DFT results

an N dangling bond (backed by two Si) near the interface of Si3N4 on the polar faces of Al0.25Ga0.75N, 5.4 Å into the amorphous Si3N4 from interface 1, the metal face, (0001), of Al0.25Ga0.75N against Si3N4 | HISS (remark: one site in one model; the same calculation in HSE06 missed its lab check) | thermodynamic charge transition level ε(+1/0) referenced to the Al0.25Ga0.75N valence band maximum 2.09 eV | thermodynamic charge transition level ε(0/-1) referenced to the Al0.25Ga0.75N valence band maximum 2.39 eV
V_Ga near the SiO2/Al0.25Ga0.75N interface on the polar faces of Al0.25Ga0.75N, in Al0.25Ga0.75N, 1.2 Å from interface 2 (Al0.25Ga0.75N (000-1), N face, against SiO2), 4 N neighbours | TASK (remark: one site in one model; a metastable level in HSE06; the defect moves or rebonds away from this site; the same calculation in HSE06 missed its lab check) | thermodynamic charge transition level ε(-1/-2) referenced to the Al0.25Ga0.75N valence band maximum 1.43 eV